First-principles data

hexagonal Ag₃Cd in P6₃/mmc, no. 194, (0001) facet, 9.5 Å film; DFT-PBE (remark: doubtful: it includes the strain energy of another functional's geometry); E_surf: 0.67 J m-2
L10 NiZn in P4/mmm, no. 123, (110) facet, 7.7 Å film; DFT-PBE; E_surf: 1.60 J m-2
Cd2ZnTe3 in P3m1, (11-20) surface, 9.0 Å film; MACE-MPA-0 (machine-learned potential); E_surf: 0.15 J m-2
CaRuO3 in Pnma, (100) surface, 8.3 Å film; MACE-MPA-0 (machine-learned potential); E_surf: 1.18 J m-2
hexagonal close-packed Al, (112̄0) facet, 21.5 Å film; rSCAN (remark: doubtful: it includes the strain energy of another functional's geometry); E_surf: 1.00 J m-2 [experimental value: Al (Fm-3m): mean surface energy = 1.08 J/m² (solid at melting point)]
orthorhombic Ni₃Sn₂ in Pnma, no. 62, (100) facet, 3.5 Å film; DFT-PBEsol; E_surf: 1.50 J m-2
LiH in Fm-3m, (110) surface, 5.6 Å film; LAK (remark: doubtful: it includes the strain energy of another functional's geometry); E_surf: 0.75 J m-2
zinc blende ZnSe in F4̄3m, no. 216, (110) facet, 10.1 Å film; Stillinger-Weber (force field); E_surf: 0.95 J m-2 [experimental value: surface energy = 0.6 J/m² ((110) face, fracture energy, fracture experiments)]
orthorhombic ordered W₀.₅Mo₀.₅ in Cmmm, no. 65, (010) facet, 9.0 Å film; DFT-PBE; E_surf: 3.04 J m-2
monoclinic ordered NiGe₀.₅Si₀.₅ in P2₁, no. 4, (100) facet, 4.6 Å film; DFT-PBEsol; E_surf: 0.89 J m-2
orthorhombic YScInN₃ in Imm2, no. 44, (010) facet, 4.7 Å film; SevenNet-l3i5 (machine-learned potential); E_surf: 0.78 J m-2
tetragonal CuAuSn in I4/mmm, no. 139, (001) facet, 12.8 Å film; revPBE (remark: doubtful: it includes the strain energy of another functional's geometry); E_surf: 0.45 J m-2
B20 AlPt, (001) facet, 9.7 Å film; PET-OMAD-S (machine-learned potential); E_surf: 1.56 J m-2
tetragonal LaBiAl₂O₆ in I4̄2m, no. 121, (100) facet, 10.7 Å film; DFT-PBEsol (remark: doubtful: it includes the strain energy of another functional's geometry); E_surf: 1.34 J m-2
hexagonal Ni₂AsI in P6̄m2, no. 187, (112̄0) facet, 7.5 Å film; PET-OMat-S (machine-learned potential); E_surf: 0.28 J m-2
B33 ZrNi in Cmcm, (010) surface, 9.9 Å film; DFT-PBEsol; E_surf: 1.74 J m-2
rhombohedral Pb₄SnSeTe₄ in R3m, no. 160, (112̄0) facet, 6.8 Å film; PET-OMAD-S (machine-learned potential); E_surf: 0.48 J m-2
monoclinic AlBP₂ in Cm, no. 8, (010) facet, 8.3 Å film; DFT-PBE (remark: doubtful: it includes the strain energy of another functional's geometry); E_surf: 0.72 J m-2
α-AuTi₃, (111) facet, 9.3 Å film; DFT-PBEsol; E_surf: 2.02 J m-2
MgCd2Te3 in P3m1, (11-20) surface, 7.0 Å film; MACE-MPA-0 (machine-learned potential); E_surf: 0.22 J m-2
MnNbAs2 in P-3m1, (11-20) surface, 6.8 Å film; MACE-MPA-0 (machine-learned potential); E_surf: 1.22 J m-2
rock-salt ScN in Fm-3m, (001) surface, 15.7 Å film; DFT-PBEsol; E_surf: 1.35 J m-2
monoclinic InScO₃ in C2/m, no. 12, (001) facet, 6.6 Å film; DFT-PBE; E_surf: 0.66 J m-2
monoclinic TaTe₂ in C2/m, no. 12, (010) facet, 3.6 Å film; PET-OMat-S (machine-learned potential); E_surf: 0.37 J m-2
orthorhombic V₂Cl in C222, no. 21, (001) facet, 5.7 Å film; PET-OMAD-S (machine-learned potential); E_surf: 3.93 J m-2
orthorhombic MoReS₂Te₂ in Imm2, no. 44, (110) facet, 15.1 Å film; PET-OMat-S (machine-learned potential); E_surf: 0.55 J m-2
bcc Nb, (001) facet, 14.7 Å film; MS2 (remark: doubtful: it includes the strain energy of another functional's geometry); E_surf: 2.66 J m-2 [experimental value: Nb (Im-3m): mean surface energy = 2.1 J/m² (high temperature, near melting point)]
RuCoSi2 in P4/mmm, (110) surface, 4.1 Å film; PET-OMat-S (machine-learned potential); E_surf: 1.36 J m-2
Ge5Si2C in P3m1, (11-20) surface, 9.4 Å film; DFT-r2SCAN (remark: doubtful: it includes the strain energy of another functional's geometry); E_surf: 0.50 J m-2
thortveitite (Sc₂Si₂O₇), (110) facet, 5.1 Å film; DFT-PBEsol; E_surf: 1.05 J m-2
hcp Ag in P6₃/mmc, no. 194, (0001) facet, 14.1 Å film; RPBE (remark: doubtful: it includes the strain energy of another functional's geometry); E_surf: 0.57 J m-2 [experimental value: Ag (Fm-3m): mean surface energy = 1.13 J/m² (solid-vapor interface)]
monoclinic Pd₇Ga₃ in C2/m, no. 12, (010) facet, 6.2 Å film; DFT-PBE; E_surf: 1.35 J m-2